SiCl4 on an a-HfO2 surface with an OH density of 6.7 nm⁻² (coverage 0.84 per nm², intact) was studied in r²SCAN+rVV10 (remark: one small patch, and a learned potential made the glass; at best metastable, as a reacted form is lower in r2SCAN+rVV10), where its min. d(Cl–Hf), adsorbate Cl to surface Hf equals 2.67 Å, its min. d(Si–O), adsorbate Si to surface O equals 1.78 Å, its closest H···Cl hydrogen-bonding contact, surface O-H as donor equals 2.17 Å and its largest change in d(Si–Cl) from the free to the adsorbed molecule equals 0.298 Å.